Simulation summary

r²SCAN gives a (110) film of Sr4RhAg2 (about 13 Å thick (on the ordered crystal's own axes), with Ba for the outermost Sr) a work function Φ of 2.28 eV. r²SCAN predicts that the point defect Cd_Ta in ferroelectric LiTaO₃ (1 of 8 replaced) (remark: doubtful) has a total spin magnetic moment of the cell of 1 μ_B. GGA-PBEsol predicts that a (101) slab of Ta₄VMo intermetallic [P4/mmm] (12.1 Å thin film) has a work function Φ of 3.85 eV. PET-OMat-S (machine-learned potential) gives CaSn₂ intermetallic [R-3m] a Voigt–Reuss–Hill shear modulus of 16.37 GPa, an E_Hill of 42.21 GPa, an elastic modulus C11 of 61.53 GPa, an elastic modulus C12 of 22.11 GPa, an elastic modulus C13 of 26.86 GPa and an elastic modulus C33 of 35.43 GPa. WC gives the (001) surface of rock-salt YSe [Fm-3m] (8.5 Å film) (remark: doubtful: it includes the strain energy of another functional's geometry) a surface energy per unit area of 0.54 J/m^2. LDA gives a (100) film of Ba2CdB2O6 (about 8 Å thick, with Pb for the outermost Ba) a CBM depth below vacuum of 3.36 eV. GGA-PBEsol gives the point defect Va_F⁰ in SrZn₂F₆ (strontium zinc fluoride) [P-31m] (cell size N_atoms = 27) a total spin magnetic moment of the cell of 1 μ_B and a highest spin magnetic moment among all atomic sites of 0.082 μ_B. HSE06 gives a neutral Li vacancy in LiScTi2O6 [Pmc21] (40-atom cell) a calculated largest energy gap near the Fermi level of 2.444 eV, a calculated HOMO-LUMO energy gap ΔEHL of 1.954 eV, a total spin magnetic moment of the cell of 1 μ_B and a highest spin magnetic moment among all atomic sites of 0.462 μ_B. PBEsol+DMFT gives Mo₂CrRuN₄ (molybdenum chromium ruthenium nitride) [P-3m1] a largest persistent d-electron local moment in the paramagnet of 0.988 μ_B and a largest equal-time local magnetic moment of any d shell of 2.128 μ_B. HSE12 gives the (010) surface of Y2IrSi [Amm2] (4.1 Å film) a work function Φ of 2.81 eV. SOGGA predicts that the point defect Zn_Ga (site 1 of 3) in Ga₃AlP₂Sb₂ [R3m] (1 of 12 replaced) (remark: doubtful: it includes the strain energy of another functional's geometry) has a ΔE_sub of 0.05 eV. DD-RSH-CAM gives the point defect Va_Cl⁰ (site 1 of 2) in Zr₆CoCl₁₅ (zirconium cobalt chloride) [Im-3m] (cell size N_atoms = 44) (remark: doubtful: the cells may be in different spin or electronic states, so their differences needn't come from the stated change) a calculated largest energy gap near the Fermi level of 0.757 eV, a calculated HOMO-LUMO energy gap ΔEHL of 0.757 eV and a highest spin magnetic moment among all atomic sites of 2.189 μ_B. LDA predicts that a (110) film of VRu (about 8 Å thick) has a calculated energy band gap of 0.00 eV. LDA predicts that a (11-20) slab of Mg₂CdZnO₄ (magnesium cadmium zinc oxide) [P3m1] (8.3 Å thin film) has an ionization potential (IP) of 5.79 eV. GGA-PBEsol predicts that a (001) slab of ScTaGa intermetallic [P4/nmm] (14.9 Å thin film) has a surface energy per unit area of 1.03 J/m^2. r²SCAN predicts that Sr₂CoMoO₆ (strontium cobalt molybdenum oxide) [I4/m] has an optical reflectance for 589 nm light of 13.56 %, a refractive index n (λ = 589 nm) of 2.025, an extinction coefficient k at 589 nm of 0.469, a refractive index n (λ = 193 nm) of 1.758 and an extinction coefficient k at 193 nm of 0.919. GGA-PBEsol predicts that the (0001) surface of Sm2O3 [P-3m1] (17.3 Å film) has a mean distance to the closest neighbouring atom of 2.315 angstrom, a slab thickness between the outermost nuclei of 15.57 angstrom and a shortest interatomic distance of 2.250 angstrom. LDA gives the point defect Se_S (site 3 of 3) in La₃CuSnS₇ (lanthanum copper tin sulfide) [P6₃] (1 of 28 replaced) a calculated largest energy gap near the Fermi level of 1.762 eV and a calculated HOMO-LUMO energy gap ΔEHL of 1.762 eV. HSE06 gives a (11-20) slab of BaAu₃Si (barium gold silicide) [R3m] (16.9 Å thin film) (remark: doubtful: the cells may differ in a second way, such as a distortion that only some of them made, so their differences needn't come from the stated change) a work function Φ of 4.19 eV. MS0 gives MgCe₆Sn intermetallic [P4/mmm] (remark: doubtful) a cell volume per atom of 27.6 A^3/atom. GGA-PBEsol gives the point defect Cu_Pd (site 1 of 2) in TiAl3-type Pd₃In (1 of 24 replaced) a ΔE_sub of 0.09 eV. SevenNet-l3i5 (machine-learned potential) gives rutile HfO₂ [P4₂/mnm] an elastic modulus C44 of 95.48 GPa and a νH of 0.303. Measurements on HfO2 (phase not stated) find a Poisson's ratio of 0.25 (bulk value). PET-MAD-S 1.6+D3(BJ) (machine-learned potential) gives the point defect Va_Sn⁰ (site 1 of 2) in MgSn₃Zn₂O₆ (magnesium tin zinc oxide) [Pmm2] (24-atom cell, chemical potentials of the pure elements) a formation enthalpy of 2.44 eV. HISS+SOC predicts that the Hf₂CN₄(10-11) surface [P-3m1] (8.5 Å thin film) has a calculated lowest direct band-gap energy E_dir of 4.620 eV.